Computed values

Task: estimate the PBE+D3(BJ) result for trigonal Sn₃S₅Se in P3m1.
Answer: effective mass of electrons 0.37 m_0

Task: estimate the PBEsol result for hexagonal Y₂ScAlO₆ in P6̄m2 (on the lattice of La2ScAlO6).
Answer: directional harmonic mean hole mass ⟨1/mh*⟩⁻¹ 1.252 m_0